First-principles data

Q: What does GGA-PBEsol give for V2TaNbO8 in Cmm2 (spins ferromagnetic)?
A: The electronic DOS in a window of about ±0.4 eV centered on the Fermi energy is 0.364 states/eV per atom, the spin polarization around the Fermi energy is 85.38 % and the largest single-site spin moment (m_max) is 1.671 Bohr magnetons.

Task: estimate the HSE06 result for Rh4CuNiAl6 in C2/m.
Answer: electronic DOS in a window of about ±0.4 eV centered on the Fermi energy 0.251 states/eV per atom, isotropic shear modulus μ (Hill approximation) 87.42 GPa, Young's modulus (Voigt–Reuss–Hill average) 227.0 GPa, Poisson's ratio from the Hill-averaged bulk and shear moduli 0.298, longitudinal wave velocity of the polycrystalline aggregate 6.401 km s⁻¹ and vt (polycrystal) 3.433 km s⁻¹

Q: What does r²SCAN give for the Sr-Ca-Ni-Sn compound SrCaNi₈Sn₄ in I422, #97 ((110) plane strained biaxially by +2.4%)?
A: The electronic DOS in a window of about ±0.4 eV centered on the Fermi energy is 0.704 states/eV per atom, the elastic strain energy is 7.654 meV atom⁻¹ and the avg. in-plane stress (+ = tension) is 3.188 GPa.

Q: What does MS-PBEl give for WSbS5 in C2/c?
A: The electronic DOS in a window of about ±0.4 eV centered on the Fermi energy is 0.375 states/eV per atom.

Task: estimate the r²SCAN result for NbMo₂CrN₄ (niobium molybdenum chromium nitride) in P3m1, #156 (P3m1-type order, 4% pairs of dissimilar atoms).
Answer: electronic DOS in a window of about ±0.4 eV centered on the Fermi energy 0.539 states/eV per atom and energy relative to the P3m1 ordering with 9% unlike pairs -2.401 meV atom⁻¹

Q: What does PBEsol+D3(BJ)-ATM give for Sr₃Ta₂TiO₉ (strontium tantalum titanium oxide) in P3̄m1, #164 (under uniaxial strain of -0.8% in the [112̄0] direction)?
A: The electronic DOS in a window of about ±0.4 eV centered on the Fermi energy is 0.213 states/eV per atom, the elastic strain energy is 0.570 meV atom⁻¹ and the longitudinal stress in uniaxial tension (+) or compression (−) is -1.836 GPa.

Q: What does r²SCAN give for HfTi3Se8 in C2/m (+1.5% biaxial strain in the (001) plane) (remark: doubtful: the average over energy may be far from the value at the Fermi level itself, and can even change the other way)?
A: The electronic DOS in a window of about ±0.4 eV centered on the Fermi energy is 0.211 states/eV per atom.

Task: estimate the MVS result for Mg₃Cu₂Zn₂P₄ (magnesium copper zinc phosphide) in P3̄m1, #164 (under uniaxial strain of -0.8% in the [112̄0] direction).
Answer: electronic DOS in a window of about ±0.4 eV centered on the Fermi energy 0.037 states/eV per atom

Task: estimate the GGA-PBEsol result for CdCoF₅ (cadmium cobalt fluoride) in Immm, #71 (antiferromagnetic order between adjacent (001) planes).
Answer: electronic DOS in a window of about ±0.4 eV centered on the Fermi energy 0.546 states/eV per atom, largest single-site spin moment (m_max) 2.819 Bohr magnetons and ΔE vs. the FM-initialized calculation -16.30 meV per Co atom

Task: estimate the r²SCAN result for Zr3TaNb8 in R3m.
Answer: electronic DOS in a window of about ±0.4 eV centered on the Fermi energy 1.462 states/eV per atom

Q: What does BEEF-vdW give for Ti₂CrIr₂CuGa₂ in P4̄m2, #115 (P4̄m2-type order, 33% pairs of dissimilar atoms)?
A: The electronic DOS in a window of about ±0.4 eV centered on the Fermi energy is 0.738 states/eV per atom.

Q: What does r²SCAN give for Nb4MoGa in P4/mcc (on the lattice of Hf4MoGa)?
A: The electronic DOS in a window of about ±0.4 eV centered on the Fermi energy is 1.119 states/eV per atom, the C11 is 152.9 GPa, the C12 is 85.20 GPa, the C13 is 68.10 GPa, the C33 is 178.5 GPa and the C44 is -29.13 GPa.

Task: estimate the GAM result for Fe₂NiPdTe₈ (iron nickel palladium telluride) in C2/m, #12.
Answer: electronic DOS in a window of about ±0.4 eV centered on the Fermi energy 0.749 states/eV per atom, spin polarization around the Fermi energy -35.60 % and largest single-site spin moment (m_max) 1.513 Bohr magnetons

Task: estimate the WC result for Sc2Co3Si in P63/mmc.
Answer: electronic DOS in a window of about ±0.4 eV centered on the Fermi energy 0.982 states/eV per atom

Task: estimate the TM result for Zr₃S₂Se₂Te₂ in P3m1, #156 (P3m1-type order, 33% pairs of dissimilar atoms).
Answer: electronic DOS in a window of about ±0.4 eV centered on the Fermi energy 0.283 states/eV per atom

Task: estimate the vdW-DF3-opt2 result for the Sc-Co-Ni-Zn compound Sc₂CoNiZn₂ in Pmma, #51.
Answer: electronic DOS in a window of about ±0.4 eV centered on the Fermi energy 0.859 states/eV per atom